DFT results

indium bismuth fluoride In2BiF (P4/nmm), -0.8% equibiaxial strain in (001) by PBE+D3(BJ) => density of states within about 0.2 eV of the Fermi level 0.259 states/eV per atom, energy relative to the unstrained cell 0.889 meV/atom, mean in-plane stress, positive in tension -0.564 GPa